Simulation summary

Formula	Symmetry	Case	measured	Method	Remark	Result
SnSi₂	I4/mmm, no. 139	-0.75% biaxial strain in the (110) plane	-	GFN1-xTB (tight binding)	-	V/N 16.6 Å3/atom
matlockite-type BiOBr	-	+1.6% biaxial strain in the (001) plane	unstrained BiOBr (P4/nmm): smallest direct gap = 3.0 eV (293 K, optical absorption)	HSE06@PBE	-	calculated minimum vertical band gap 3.069 eV
Sc₄YN₅	I4/mmm, no. 139	-	-	PET-MAD-S 1.6+D3(BJ) (machine-learned potential)	-	bulk modulus B0 185 GPa
GaBO2S	Ima2	+2.4% shear strain between [010] and [001]	-	DFT (r2SCAN)	-	electron effective mass 0.37 m₀
Pb₃STe₂	P-3m1, no. 164	-	-	PET-OMAD-S (machine-learned potential)	-	V/N 30.7 Å3/atom
TaO₂H	P4/mmm, no. 123	on the lattice of TaO2F	-	DFT (PBEsol)	-	electron effective mass 0.50 m₀
BaSrTi₂O₆	P4/mmm, no. 123	P4/mmm order with 33% unlike pairs	-	HSE03	doubtful: it includes the strain energy of another functional's geometry	relative energy E_rel (reference: I4mm ordering) -2.854 meV per atom
MnFeSb	P4/nmm, no. 129	-	-	DFT (PBE)	-	D(E) averaged from about 0.4 eV below to about 0.4 eV above EF 0.831 states/eV per atom; maximum local spin moment 3.312 μ_B
ordered In₀.₅Ga₀.₅Sb	P3m1, no. 156	+3% uniaxial strain along [1-100]	-	DFT (PBE)	without LO-TO splitting	highest Γ-point phonon frequency 191 1/cm
HfVB₂	Pmc2₁, no. 26	-	-	PET-MAD-S 1.6 (machine-learned potential)	-	ΔHf -0.82 eV/atom
LaSbIn₂O₆	P-3m1, no. 164	at 6 GPa	-	PET-OMAD-S (machine-learned potential)	-	V/N 14.6 Å3/atom
Ba₂TiSnO₆	Fm-3m, no. 225	at 8 GPa	-	PET-OMAD-S (machine-learned potential)	-	V/N 12.7 Å3/atom